First-principles data

Formula  System  Method  Remark  Result
reaction MoCp2* → Mo(Cp)* + (Cp)* on Mo(321)  -  r²SCAN+rVV10//rev-vdW-DF2  the same calculation in rev-vdW-DF2 missed its lab check; the barrier may be too low, as DFT didn't follow the whole path  Ea from the adsorbed reactant 0.29 eV
H-transfer step from adsorbed COOH to the Ni(111) surface, COOH* → CO₂* + H*  -  RPBE//rev-vdW-DF2  -  Ea from the adsorbed reactant 1.01 eV
the reaction Pt(CH3)2(Cp)* → Pt(CH3)2* + (Cp)* on Si-terminated PtSi(011) (axes b < a < c)  -  r²SCAN+rVV10//rev-vdW-DF2  the same calculation in rev-vdW-DF2 missed its lab check; the barrier may be far too high, as the path may not begin at the reactant's lowest pose  Ea from the adsorbed reactant 0.35 eV
MoO(HCl)(NH₂)Cl* → MoO(NH₂)Cl* + HCl* on the Mo/N-terminated β-Mo₂N(001) surface  -  r²SCAN+rVV10//rev-vdW-DF2  the same calculation in rev-vdW-DF2 missed its lab check  Ea from the adsorbed reactant 0.33 eV
dissociation of adsorbed Hacac into adsorbed acac and H on Cu(111)  Hacac: acetylacetone (enol), acac: acetylacetonate  rev-vdW-DF2  this method missed its lab check  Ea from the adsorbed reactant 1.03 eV; ETS − E(gas-phase reactant) 0.45 eV
the reaction CCHCHC* → CHCHC* + C* on Al-terminated θ-CuAl2(001)  -  RPBE//rev-vdW-DF2  -  Ea from the adsorbed reactant 1.18 eV
reaction Ti(N(CH3)2)4* → Ti(CH3NCH2)(N(CH3)2)3* + H* on Si-terminated TiSi(210) (axes b < c < a)  -  optB88-vdW//rev-vdW-DF2  the same calculation in rev-vdW-DF2 missed its lab check  Ea from the adsorbed reactant 0.75 eV; ETS − E(gas-phase reactant) -1.30 eV
reaction Ru(C2H5)Cp(CO)2* → Ru(CH3CH)Cp(CO)2* + H* on Ru(10-15)  -  optB88-vdW//rev-vdW-DF2  the same calculation in rev-vdW-DF2 missed its lab check  Ea from the adsorbed reactant 0.73 eV; ETS − E(gas-phase reactant) -2.61 eV
H-transfer step from adsorbed CH₂CHCHCO to the Rh(211) surface, CH₂CHCHCO* → CHCHCHCO* + H*  -  optB88-vdW//rev-vdW-DF2  the same calculation in rev-vdW-DF2 missed its lab check  Ea from the adsorbed reactant 0.71 eV; ETS − E(gas-phase reactant) -2.35 eV
Si₃H₈* fragmentation step giving SiH₃SiH₂* + SiH₃* on a CoSi(100) slab with an Co/Si mixed termination  -  rev-vdW-DF2  this method missed its lab check; an adsorbate has partly split; it probably has a faster way to split  Ea from the adsorbed reactant 0.40 eV
N(CH₃)₂ ligand loss, Al(N(CH₃)₂)Cl₂* → AlCl₂* + N(CH₃)₂*, on the Al/Rh-terminated (110) face of RhAl  -  optB88-vdW//rev-vdW-DF2  the same calculation in rev-vdW-DF2 missed its lab check  Ea from the adsorbed reactant 0.77 eV; ETS − E(gas-phase reactant) -1.66 eV
H-transfer step from adsorbed CH₃CH₂CH₂ to the Ir(111) surface, CH₃CH₂CH₂* → CH₃CHCH₂* + H*  -  r²SCAN+rVV10//rev-vdW-DF2  the same calculation in rev-vdW-DF2 missed its lab check  Ea from the adsorbed reactant 0.33 eV